[Boltzmann equation in r²SCAN] TaRhO4 (I4_1md, no. 109), temperature: 300: lattice thermal conductivity (κxx + κyy + κzz)/3 at 300 K (r2SCAN, BTE) = 15.19 W/m-K, lattice thermal conductivity along the least conductive direction at 300 K (BTE, r2SCAN) = 15.04 W/m-K, κph anisotropy ratio (max/min, 300 K, r2SCAN-BTE) = 1.03, mean ratio of phonon line width to phonon frequency at 300 K (DFT-BTE, r2SCAN) = 1.01 %, off-diagonal share of the lattice thermal conductivity at 300 K from r2SCAN Boltzmann transport = 2.48 %